Calculations on CeCBr (C2/m) with r2SCAN+rVV10 yield a mean Bader basin volume (Ce) of 19.8 Å³, a mean Bader basin volume (C) of 13.8 Å³ and a mean Bader basin volume (Br) of 37.0 Å³.
With r2SCAN+rVV10, we obtain for AgB12H12 (P-1) a nearest neighbours (B–H) of 1.18 Å and a nearest neighbours (Ag–H) of 1.85 Å.
With r2SCAN+rVV10, we obtain for Th2LiRb3Te6 (C2/m) a field gradient Vzz (Li) of 0.011 ×10²¹ V/m², a field gradient's asymmetry (Li) of 0.44, a quadrupole coupling size (Li) of 0.010 MHz, a highest NQR line (Li) of 0.005 MHz, a field gradient Vzz (Th) of 4.28 ×10²¹ V/m² and a field gradient's asymmetry (Th) of 0.10.
Calculations on ordered Ba0.5Sr0.5Cu5 (Pmmm) with r2SCAN yield a states at the Fermi level per eV per atom of its element (Ba 5d) of 0.93, a states at the Fermi level per eV per atom of its element (Sr 4d) of 0.73 and a states at the Fermi level per eV per atom of its element (Cu 3d) of 0.11.